We ran VASP (PBEsol, Makov-Payne) on threefold vacancy beside Ta in HfO2 at Δμ(O) = −1 eV (remark: Fermi level 2 eV below the conduction edge) and found that its formation energy E<sub>f</sub> is 4.79 eV.